## CsBaCl<sub>3</sub> (Cmcm, No. 63)
r2SCAN+rVV10 results
formation enthalpy: -2.69 eV per atom

## CoFe<sub>2</sub>TcO<sub>6</sub> (Pna2<sub>1</sub>, No. 33)
r2SCAN+U results
formation enthalpy: -1.61 eV per atom